DFT results

According to transition-state theory with Eckart tunneling on CCSD(T)//ωB97X-D3(BJ), RuO4 + SiH4 → RuO2(SiH3O)(OH) (addition, gas phase) (remark: not checked against measurements; may be far slower at low pressure; its basis overbinds saddles with such heavy atoms, so the barrier is probably too low) has a log10 rate constant (cm3 molecule-1 s-1, 100 °C, high-P limit) of -17.3, a log10 rate constant (cm3 molecule-1 s-1, 200 °C, high-P limit) of -16.2, a log10 rate constant (cm3 molecule-1 s-1, 300 °C, high-P limit) of -15.5 and a log10 rate constant (cm3 molecule-1 s-1, 400 °C, high-P limit) of -14.9.
According to transition-state theory with Eckart tunneling on PW6B95-D3(BJ)//ωB97X-D3(BJ) (ωB97X-V for some structures), the gas-phase oxygen atom transfer reaction Ru(C6H6) + N2O → RuO(C6H6) + N2 (remark: the same calculation in ωB97M-V missed its lab check on rates; needs a change of spin, so may be far slower; overstated, as the saddle lies below the reactants; a path in another spin may be far faster) has a log10 of the high-pressure-limit rate constant (cm³ molecule⁻¹ s⁻¹) for the singlet pathway at 100 °C of -13.5, a log10 of the high-pressure-limit rate constant (cm³ molecule⁻¹ s⁻¹) for the singlet pathway at 200 °C of -13.6, a log10 of the high-pressure-limit rate constant (cm³ molecule⁻¹ s⁻¹) for the singlet pathway at 300 °C of -13.6 and a log10 of the high-pressure-limit rate constant (cm³ molecule⁻¹ s⁻¹) for the singlet pathway at 400 °C of -13.6.
According to transition-state theory with Eckart tunneling on PBE0-D3(BJ)//ωB97X-D3(BJ), the gas-phase reaction Ru(C2H5)Cp(CO) + SiH3NHSiH3 → RuH(N(SiH3)2)(C2H5)Cp(CO) (second reactant: a molecular model of an imide bridge; surface modeled: silicon nitride) (remark: not checked against measurements) has a log10 rate constant (cm3 molecule-1 s-1, 100 °C, high-P limit) of -25.2, a log10 rate constant (cm3 molecule-1 s-1, 200 °C, high-P limit) of -23.3, a log10 rate constant (cm3 molecule-1 s-1, 300 °C, high-P limit) of -22.0 and a log10 rate constant (cm3 molecule-1 s-1, 400 °C, high-P limit) of -21.1.
At the transition-state theory with Eckart tunneling on r2SCAN-D4//ωB97X-D3(BJ) level, the gas-phase silylation MoH2Cp2 + SiH2Cl2 → MoH(SiHCl2)Cp2 + H2 (remark: not checked against measurements) shows a log10 rate constant (cm3 molecule-1 s-1, 100 °C, high-P limit) of -35.7, a log10 rate constant (cm3 molecule-1 s-1, 200 °C, high-P limit) of -31.1, a log10 rate constant (cm3 molecule-1 s-1, 300 °C, high-P limit) of -28.0 and a log10 rate constant (cm3 molecule-1 s-1, 400 °C, high-P limit) of -25.8.
At the transition-state theory with Eckart tunneling on PW6B95-D3(BJ)//ωB97X-D3(BJ) level, the gas-phase abstraction pathway from SiF4 + SiH3 to SiF3 + SiH3F shows a log10 rate constant (cm3 molecule-1 s-1, 100 °C, high-P limit) of -27.8, a log10 rate constant (cm3 molecule-1 s-1, 200 °C, high-P limit) of -24.5, a log10 rate constant (cm3 molecule-1 s-1, 300 °C, high-P limit) of -22.3 and a log10 rate constant (cm3 molecule-1 s-1, 400 °C, high-P limit) of -20.8.
At the transition-state theory with Eckart tunneling on ωB97M-V//ωB97X-D3(BJ) level, the gas-phase ligand exchange MoO2Cl2 + Zn(C2H5)2 → MoO2(C2H5)Cl + Zn(C2H5)Cl (remark: not checked against measurements) shows a log10 rate constant (cm3 molecule-1 s-1, 100 °C, high-P limit) of -16.7, a log10 rate constant (cm3 molecule-1 s-1, 200 °C, high-P limit) of -16.6, a log10 rate constant (cm3 molecule-1 s-1, 300 °C, high-P limit) of -16.4 and a log10 rate constant (cm3 molecule-1 s-1, 400 °C, high-P limit) of -16.3.
At the transition-state theory with Eckart tunneling on CCSD(T)//ωB97X-D3(BJ) level, the gas-phase oxygen transfer Ni(CO)3 + N2O → NiO(CO)3 + N2 (remark: the same calculation in ωB97M-V missed its lab check on rates; needs a change of spin, so may be far slower; a far lower saddle may exist; a path in another spin may be far faster; its basis overbinds saddles with such heavy atoms, so the barrier is probably too low) shows a log10 of the high-pressure-limit rate constant (cm³ molecule⁻¹ s⁻¹) for the triplet pathway at 100 °C of -44.9, a log10 of the high-pressure-limit rate constant (cm³ molecule⁻¹ s⁻¹) for the triplet pathway at 200 °C of -38.0, a log10 of the high-pressure-limit rate constant (cm³ molecule⁻¹ s⁻¹) for the triplet pathway at 300 °C of -33.4 and a log10 of the high-pressure-limit rate constant (cm³ molecule⁻¹ s⁻¹) for the triplet pathway at 400 °C of -30.2.
At the transition-state theory with Eckart tunneling on PBE0-D3(BJ)//ωB97X-D3(BJ) level, the homogeneous gas reaction SiCl(CH3)3 + SiH2 → CH3SiH2SiCl(CH3)CH3 (bond insertion) (remark: the same calculation in ωB97M-V missed its lab check on rates; may be far slower at low pressure) shows a log10 rate constant (cm3 molecule-1 s-1, 100 °C, high-P limit) of -15.7, a log10 rate constant (cm3 molecule-1 s-1, 200 °C, high-P limit) of -15.4, a log10 rate constant (cm3 molecule-1 s-1, 300 °C, high-P limit) of -15.1 and a log10 rate constant (cm3 molecule-1 s-1, 400 °C, high-P limit) of -14.9.
According to transition-state theory with Eckart tunneling on CCSD(T)//ωB97X-D3(BJ), the gas-phase ligand exchange SiBr4 + BH3 → SiHBr3 + BH2Br (remark: not checked against measurements; its basis overbinds saddles with such heavy atoms, so the barrier is probably too low) has a log10 rate constant (cm3 molecule-1 s-1, 100 °C, high-P limit) of -22.1, a log10 rate constant (cm3 molecule-1 s-1, 200 °C, high-P limit) of -20.2, a log10 rate constant (cm3 molecule-1 s-1, 300 °C, high-P limit) of -18.9 and a log10 rate constant (cm3 molecule-1 s-1, 400 °C, high-P limit) of -17.9.
At the transition-state theory with Eckart tunneling on PW6B95-D3(BJ)//ωB97X-D3(BJ) level, the gas-phase reaction C6H5NH2 + cyclo[OSiH2OSiH2OSiH2OSiH2] → C6H5NHSiH2OSiH2OSiH2OSiH2OH (second reactant: a molecular model of a siloxane ring of four Si; surface modeled: silica) (remark: not checked against measurements) shows a log10 rate constant (cm3 molecule-1 s-1, 100 °C, high-P limit) of -33.8, a log10 rate constant (cm3 molecule-1 s-1, 200 °C, high-P limit) of -30.1, a log10 rate constant (cm3 molecule-1 s-1, 300 °C, high-P limit) of -27.6 and a log10 rate constant (cm3 molecule-1 s-1, 400 °C, high-P limit) of -25.8.
According to transition-state theory with Eckart tunneling on ωB97M-V//ωB97X-D3(BJ), the gas-phase reaction CoCp(CO) + SiH3OH → CoH(OSiH3)Cp(CO) (second reactant: a molecular model of a lone silanol, in its smallest model; surface modeled: silica) (remark: not checked against measurements; needs a change of spin, so may be far slower) has a log10 of the high-pressure-limit rate constant (cm³ molecule⁻¹ s⁻¹) for the singlet pathway at 100 °C of -29.1, a log10 of the high-pressure-limit rate constant (cm³ molecule⁻¹ s⁻¹) for the singlet pathway at 200 °C of -26.3, a log10 of the high-pressure-limit rate constant (cm³ molecule⁻¹ s⁻¹) for the singlet pathway at 300 °C of -24.5 and a log10 of the high-pressure-limit rate constant (cm³ molecule⁻¹ s⁻¹) for the singlet pathway at 400 °C of -23.1.
According to transition-state theory with Eckart tunneling on r2SCAN-D4//ωB97X-D3(BJ), the gas-phase reaction HfCpCl3 + Si(OH)(OSiH3)3 → HfCp(OH)Cl2 + SiCl(OSiH3)3 (second reactant: a molecular model of a lone silanol; surface modeled: silica) (remark: not checked against measurements; another of the model's groups binds in the highest saddle, which may lie too low) has a log10 rate constant (cm3 molecule-1 s-1, 100 °C, high-P limit) of -25.6, a log10 rate constant (cm3 molecule-1 s-1, 200 °C, high-P limit) of -24.2, a log10 rate constant (cm3 molecule-1 s-1, 300 °C, high-P limit) of -23.3 and a log10 rate constant (cm3 molecule-1 s-1, 400 °C, high-P limit) of -22.5.
According to transition-state theory with Eckart tunneling on PW6B95-D3(BJ)//ωB97X-D3(BJ), the gas-phase formation of Al(C2H5)2(SiH3) and SiH3CH2CH3 from Al(C2H5)3 and Si2H6 by silylation (remark: not checked against measurements) has a log10 rate constant (cm3 molecule-1 s-1, 100 °C, high-P limit) of -30.0, a log10 rate constant (cm3 molecule-1 s-1, 200 °C, high-P limit) of -26.9, a log10 rate constant (cm3 molecule-1 s-1, 300 °C, high-P limit) of -24.8 and a log10 rate constant (cm3 molecule-1 s-1, 400 °C, high-P limit) of -23.3.
According to transition-state theory with Eckart tunneling on r2SCAN-D4//ωB97X-D3(BJ), the gas-phase reaction Hf(CH3O)3Cp + HOSiH2OSiH2OH → Hf(OSiH2OSiH2OH)(CH3O)3 + CpH (path: direct proton transfer from the second OH; second reactant: a molecular model of a pair of neighbouring silanols; surface modeled: silica) (remark: not checked against measurements) has a log10 rate constant (cm3 molecule-1 s-1, 100 °C, high-P limit) of -15.5, a log10 rate constant (cm3 molecule-1 s-1, 200 °C, high-P limit) of -16.0, a log10 rate constant (cm3 molecule-1 s-1, 300 °C, high-P limit) of -16.3 and a log10 rate constant (cm3 molecule-1 s-1, 400 °C, high-P limit) of -16.4.
According to transition-state theory with Eckart tunneling on PW6B95-D3(BJ)//ωB97X-D3(BJ), the gas-phase ligand exchange Cu(acac)2 + SiH3N(CH3)2 → Cu(N(CH3)2)(acac) + SiH3OC(CH3)(CHC(CH3)(O)) (acac: acetylacetonate) (remark: not checked against measurements) has a log10 rate constant (cm3 molecule-1 s-1, 100 °C, high-P limit) of -25.6, a log10 rate constant (cm3 molecule-1 s-1, 200 °C, high-P limit) of -23.5, a log10 rate constant (cm3 molecule-1 s-1, 300 °C, high-P limit) of -22.2 and a log10 rate constant (cm3 molecule-1 s-1, 400 °C, high-P limit) of -21.2.
According to transition-state theory with Eckart tunneling on PW6B95-D3(BJ)//ωB97X-D3(BJ), the gas-phase reaction HCl + cyclo[OSiH2OSiH2] → HOSiH2OSiH2Cl (second reactant: a molecular model of a siloxane ring of two Si; surface modeled: silica) (remark: not checked against measurements; part of the path wasn't followed, so the barrier may be higher) has a log10 rate constant (cm3 molecule-1 s-1, 100 °C, high-P limit) of -17.9, a log10 rate constant (cm3 molecule-1 s-1, 200 °C, high-P limit) of -16.7, a log10 rate constant (cm3 molecule-1 s-1, 300 °C, high-P limit) of -16.0 and a log10 rate constant (cm3 molecule-1 s-1, 400 °C, high-P limit) of -15.4.
According to transition-state theory with Eckart tunneling on ωB97M-V//ωB97X-D3(BJ), the gas-phase reaction HfCpCl3 + B(OH)(OSiH3)2 → Hf(OB(OSiH3)2)Cl3 + CpH (second reactant: a molecular model of boron's hydroxyl; surface modeled: silica) (remark: not checked against measurements; another of the model's groups binds in the highest saddle, which may lie too low; part of the path wasn't followed, so the barrier may be higher) has a log10 rate constant (cm3 molecule-1 s-1, 100 °C, high-P limit) of -26.9, a log10 rate constant (cm3 molecule-1 s-1, 200 °C, high-P limit) of -24.9, a log10 rate constant (cm3 molecule-1 s-1, 300 °C, high-P limit) of -23.5 and a log10 rate constant (cm3 molecule-1 s-1, 400 °C, high-P limit) of -22.4.
At the transition-state theory with Eckart tunneling on r2SCAN-D4//ωB97X-D3(BJ) level, the abstraction reaction In(CH3)3 + H → In(CH2)(CH3)2 + H2 in the gas phase shows a log10 rate constant (cm3 molecule-1 s-1, 100 °C, high-P limit) of -11.2, a log10 rate constant (cm3 molecule-1 s-1, 200 °C, high-P limit) of -11.0, a log10 rate constant (cm3 molecule-1 s-1, 300 °C, high-P limit) of -10.9 and a log10 rate constant (cm3 molecule-1 s-1, 400 °C, high-P limit) of -10.7.
At the transition-state theory with Eckart tunneling on r2SCAN-D4//ωB97X-D3(BJ) level, the gas-phase ligand exchange TaF5 + SiH3N(CH3)2 → Ta(N(CH3)2)F4 + SiH3F (remark: not checked against measurements; overstated, as the saddle lies below the reactants) shows a log10 rate constant (cm3 molecule-1 s-1, 100 °C, high-P limit) of -13.1, a log10 rate constant (cm3 molecule-1 s-1, 200 °C, high-P limit) of -13.6, a log10 rate constant (cm3 molecule-1 s-1, 300 °C, high-P limit) of -13.9 and a log10 rate constant (cm3 molecule-1 s-1, 400 °C, high-P limit) of -14.1.
At the transition-state theory with Eckart tunneling on CCSD(T)//ωB97X-D3(BJ) level, the abstraction reaction SiH3N(CH3)2 + H → SiH3N(CH2)(CH3) + H2 in the gas phase (remark: this method's rates of abstraction were about tenfold off measurements) shows a log10 rate constant (cm3 molecule-1 s-1, 100 °C, high-P limit) of -13.2, a log10 rate constant (cm3 molecule-1 s-1, 200 °C, high-P limit) of -12.6, a log10 rate constant (cm3 molecule-1 s-1, 300 °C, high-P limit) of -12.2 and a log10 rate constant (cm3 molecule-1 s-1, 400 °C, high-P limit) of -11.9.
According to transition-state theory with Eckart tunneling on PBE0-D3(BJ)//ωB97X-D3(BJ), the Cu + CH3I product channel of the gas-phase CuI + CH3 reaction (remark: not checked against measurements) has a log10 rate constant (cm3 molecule-1 s-1, 100 °C, high-P limit) of -15.4, a log10 rate constant (cm3 molecule-1 s-1, 200 °C, high-P limit) of -14.6, a log10 rate constant (cm3 molecule-1 s-1, 300 °C, high-P limit) of -14.1 and a log10 rate constant (cm3 molecule-1 s-1, 400 °C, high-P limit) of -13.8.
According to transition-state theory with Eckart tunneling on ωB97M-V//ωB97X-D3(BJ), the vapor-phase conversion of TiF4 and SiH2I2 into TiF3I and SiH2FI by exchange of ligands (remark: not checked against measurements) has a log10 rate constant (cm3 molecule-1 s-1, 100 °C, high-P limit) of -24.2, a log10 rate constant (cm3 molecule-1 s-1, 200 °C, high-P limit) of -22.1, a log10 rate constant (cm3 molecule-1 s-1, 300 °C, high-P limit) of -20.7 and a log10 rate constant (cm3 molecule-1 s-1, 400 °C, high-P limit) of -19.8.
According to transition-state theory with Eckart tunneling on PW6B95-D3(BJ)//ωB97X-D3(BJ), the abstraction reaction NbCl5 + H → NbCl4 + HCl in the gas phase (remark: not checked against measurements) has a log10 rate constant (cm3 molecule-1 s-1, 100 °C, high-P limit) of -10.9, a log10 rate constant (cm3 molecule-1 s-1, 200 °C, high-P limit) of -10.7, a log10 rate constant (cm3 molecule-1 s-1, 300 °C, high-P limit) of -10.5 and a log10 rate constant (cm3 molecule-1 s-1, 400 °C, high-P limit) of -10.4.
At the transition-state theory with Eckart tunneling on PW6B95-D3(BJ)//ωB97X-D3(BJ) level, the gas-phase silylation Ru(MeCp)2 + SiH4 → Ru(MeCp)(SiH3) + MeCpH (MeCpH: 1-methylcyclopentadiene) (remark: not checked against measurements; in ωB97M-V at 300 °C it's limited by the products' separation, so only an upper bound) shows a log10 rate constant (cm3 molecule-1 s-1, 100 °C, high-P limit) of -47.5, a log10 rate constant (cm3 molecule-1 s-1, 200 °C, high-P limit) of -38.7, a log10 rate constant (cm3 molecule-1 s-1, 300 °C, high-P limit) of -32.9 and a log10 rate constant (cm3 molecule-1 s-1, 400 °C, high-P limit) of -28.8.